r2SCAN+U run on BaMn2CmO6 in P4/mmm, #123 finished: density = 8.33 g/cm³, energy above competing phases = 32 meV/atom, states at Fermi level = 0.09 per eV per atom
r2SCANh, of the electrons alone, at long wavelengths run on InCl2 in Pnna, #52 finished: birefringence = 0.080, refractive index = 1.788 [lab value: InCl2 (phase not stated): refractive index = 1.726]
HSE06, on the structure from r2SCAN+rVV10 run on Ga2Te5 in C2/m, #12 finished: electronic permittivity in HSE06 = 11.70
phonons at Γ and the response to a field (r2SCAN) run on rock-salt BaTe finished: static permittivity, as AMSET was given it = 11.5, polar phonon's effective energy = 17 meV